Calculations on HgZn7Se8 [P3m1] with HSE06 hybrid DFT yield a theoretical lowest direct band-gap energy E_dir of 1.352 eV.

Calculations on ordered Sc₀.₅In₀.₅N [Pmmn] (-3% uniaxial strain parallel to [001]) with r2SCAN meta-GGA yield a softest optical mode frequency at q = 0 (negative if unstable) of 127.6 cm^-1, an average κ_L at 300 K of 14.80 W/mK and an isotropic average of the lattice thermal conductivity tensor at 300 K in the absence of isotopic disorder of 14.81 W/mK.

Calculations on Ag₃SO₄F [P4̄3m] with TM yield an orientationally averaged effective hole mass (harmonic average) of 1.368 m_e.

Calculations on SrLa₂SnO₆ [R3̄] (-4.5% [112̄0] uniaxial strain, lateral dimensions fixed) with DFT (PBEsol) yield a softest optical mode frequency at q = 0 (negative if unstable) of 100.3 cm^-1, an orientationally averaged electronic relative permittivity ε_r,∞ of 4.415 and a static refractive index n(0) averaged over directions of 2.101.